The (001) surface of monoclinic NiCu intermetallic in #12 (slab thickness = 4.2 Å) was studied in AM05, where its workfunction equals 4.59 eV.
Within r2SCAN+D3(BJ), neutral $\mathrm{Vac_{Te}}$ (next to 2 In and 1 Sb) in triclinic InSb$_{3}$Se$_{3}$Te$_{3}$ in #1 (30-atom simulation cell) is found to have a calculated largest spacing between adjacent energy levels near the Fermi level of 0.213 eV and a calculated HOMO-LUMO gap of 0.213 eV.